Calculated properties

compound, case, functional, remark, formation energy with NH3(g) and H2(g) as reference states [eV]
atomic N adsorbed on Ru(0001) precovered with 1.3 PhEt per nm², "1.59 nm² cell, PhEt: ethylbenzene", optB88-vdW//rev-vdW-DF2, the same calculation in rev-vdW-DF2 missed its lab check on clean surfaces, -0.40